First-principles data

DFT (PBEsol) predicts that intermetallic ZrAu (P4/mmm) has a formation energy from the elements of -0.5 eV atom⁻¹.

r2SCAN meta-GGA gives the neutral As$_{\mathrm{i}}$ defect in molybdenum monoarsenide (MoAs) (P3m1) (As-rich case, periodic cell with 36 atoms) an E$_{form}$ of 5.5 eV.

MEAM (force field) predicts that the (001) surface plane of intermetallic MoPd$_2$ (Cmcm) (film 11.1 angstroms in thickness) has an E$_{surf}$ of 1.8 J/m2.

r2SCAN meta-GGA predicts that the neutral v$_{\mathrm{V}}$ defect in intermetallic HfVCo$_4$ (F-43m) (supercell size: 24 atoms, reference: pure elements) (remark: doubtful) has an E$_{form}$ of 1.8 eV.

DFT (PBEsol) gives Al$_3$Ga$_5$N$_4$P$_4$ (P1) (remark: doubtful: it relaxed to a cell whose proportions differ from the given one's by over 8%) an average volume per atom of 15 A^3/atom.

DFT (PBEsol) gives Fe2PdAl2B2 (Cmmm) (remark: without LO-TO splitting) a highest Γ-point phonon frequency of 890 cm^-1.

DFT (PBEsol) predicts that the Cd$_{\mathrm{Ag}}$ defect (site 2 of 2) in intermetallic CrAu$_{12}$Ag$_3$ (P4/mmm) (substitution level 1/6) has an electronic DOS in a window of about ±0.4 eV centered on the Fermi energy of 0.359 states/eV per atom, a spin polarization around the Fermi energy of 9.31 %, a net μ$_{spin}$ per cell of 8.402 μ_B and a largest atomic spin magnetic moment of 3.697 μ_B.

vdW-DF gives AlCu$_2$GaPd$_2$Zr$_2$ (P-4m2) an electronic DOS in a window of about ±0.4 eV centered on the Fermi energy of 0.414 states/eV per atom.

HSE06+D3(BJ) gives an isolated sheet of ZrTiSnS$_6$ (zirconium titanium tin sulfide) (R3) (thickness of 2 layers) (remark: doubtful: the cells may differ in a second way, such as a distortion that only some of them made, so their differences needn't come from the stated change) an ionization potential (IP) of 7.1 eV.

MGGAC gives Sb substituting for V in V (Im-3m) (1 in 32) an electronic DOS in a window of about ±0.4 eV centered on the Fermi energy of 1.420 states/eV per atom.

PBEsol+DMFT predicts that the Mn$_{\mathrm{Cd}}$ defect in cadmium cyanamide (CdCN$_2$) (R-3m) (with 12.5% manganese) has a largest long-lived d-shell local moment in the paramagnetic state of 4.804 μ_B and a maximum instantaneous local moment of a d shell of 4.825 μ_B.

SevenNet-0 (machine-learned potential) predicts that the neutral V$_{\mathrm{In}}$ defect (site 1 of 2) in MgIn$_2$HfO$_6$ (magnesium indium hafnium oxide) (R3) (supercell size: 40 atoms, reference: pure elements) has an E$_{form}$ of 7.4 eV.

PET-OMat-S (machine-learned potential) predicts that the (0001) surface plane of intermetallic Ta$_2$Mo$_3$ (R-3m) (film 4.6 angstroms in thickness) has an E$_{surf}$ of 3.1 J/m2.

DFT (PBEsol) gives the (100) surface plane of intermetallic PtAgCu$_2$ (I4/mmm) (film 6.0 angstroms in thickness) (remark: doubtful) an electronic DOS in a window of about ±0.2 eV centered on the Fermi energy of 0.305 states/eV per atom.

MACE-MPA-0 (machine-learned potential) gives the neutral V$_{\mathrm{Mn}}$ defect in intermetallic MnRuFeAl (R3m) (supercell size: 32 atoms, reference: pure elements) (remark: doubtful) an E$_{form}$ of 2.4 eV.

DFT (PBEsol) predicts that the Ce$_{\mathrm{Y}}$ defect in YCoGe (yttrium cobalt germanide) (P4/nmm) (substitution level 1/8) has a substitution energy E$_{sub}$ of 0.5 eV.

mTASK gives an isolated sheet of indium sulfide (In$_2$S$_3$) (Pbam) (thickness of 2 layers) an ionization potential (IP) of 6.6 eV.

MS1 predicts that the (110) surface plane of intermetallic TiNiAl$_2$ (P4/mmm) (film 8.0 angstroms in thickness) has an electron work function of 4.4 eV.

vdW-DF-cx gives a film with its surfaces parallel to the (100) planes of Cs$_2$F$_5$MoO (roughly 10 Å in thickness, a {110} face of the cubic parent, outermost fluorine substituted with chlorine) a largest atomic spin magnetic moment of 0.804 μ_B.

DFT (PBEsol) gives ordered PbS0.25Se0.25Te0.5 (Cm, #8) a theoretical direct band gap of 0.428 eV.

SevenNet-0 (machine-learned potential) predicts that the Sb$_{\mathrm{Te}}$ defect (next to 3 Ca and 3 Sr) in SrCa$_2$Te$_3$ (strontium calcium telluride) (P-3m1) (substitution level 1/12) has a substitution energy E$_{sub}$ of 1.8 eV.

DFT (PBEsol) gives Ba$_2$PtCuSb$_2$ (barium platinum copper antimonide) (P-6m2) (remark: doubtful) an electronic DOS in a window of about ±0.4 eV centered on the Fermi energy of 0.390 states/eV per atom.

r2SCAN meta-GGA gives the Cl$_{\mathrm{O}}$ defect (4-fold site) in As$_2$BaO$_8$Ti (P-3) (substitution level 1/24) a net μ$_{spin}$ per cell of 1 μ_B and a largest atomic spin magnetic moment of 0.258 μ_B.

HSE06 hybrid DFT predicts that Mg3Sc2SiO8 (Cm) has a theoretical largest gap near E$_F$ of 5.651 eV and a theoretical energy gap between occupied and unoccupied states of 5.651 eV.

HSE06 hybrid DFT predicts that the (0001) surface plane of Fe$_2$Co$_2$Ge (iron cobalt germanide) (R-3m) (film 8.2 angstroms in thickness) has a net spin moment of 2.0 μB per atom.

SOGGA gives intermetallic Zr$_2$Ni$_4$InGa (P-3m1) a theoretical energy gap of 0.0 eV.

HSE06 hybrid DFT predicts that a neutral Zr vacancy (15-fold site) in Zr3AlS (Cmcm) (30-atom cell) has an electronic DOS in a window of about ±0.4 eV centered on the Fermi energy of 0.514 states/eV per atom.

r2SCAN meta-GGA predicts that BaSr3Ti4O12 (P4/mmm) has a unit cell dimension a of 3.929 Å and a c of 15.72 Å.

DFT-LDA gives Ga substituting for Be (next to 10 Be, 1 Ni and 3 Zn) in Be6NiZn (R-3m) (1 in 24) (remark: doubtful: it includes the strain energy of another functional's geometry) a substitution energy E$_{sub}$ of 0.8 eV.

DFT (PBEsol) gives the neutral Al$_{\mathrm{Ru}}$ defect (8-fold site) in intermetallic Ru$_3$PtAl$_4$ (R-3m) (32-atom supercell) an electronic DOS in a window of about ±0.4 eV centered on the Fermi energy of 0.213 states/eV per atom.

r2SCAN meta-GGA predicts that the neutral Y$_{\mathrm{Ir}}$ defect in intermetallic Y$_3$Ir$_2$Ga$_9$ (C2/m) (supercell size: 28 atoms, reference: pure elements) has an E$_{form}$ of 2.2 eV.

r2SCAN+D4 predicts that the (100) surface plane of Mg$_2$CuInS$_4$ (magnesium copper indium sulfide) (I-42m) (film 14.0 angstroms in thickness) has an ionization potential (IP) of 5.1 eV.